With MACE-MPA-0 (machine-learned potential), we obtain for hexagonal TaCrC2 (P-6m2) a formation energy of -0.04 eV/atom.